Calculated properties

formula & space group & functional & mixing energy relative to Sn₃As₂S₆ and Sn₃As₂Se₆ in the P-3 structure [meV/atom] \\
\hline
Sn₃As₂Se₅S & P1 & HSE06 & 0.836 \\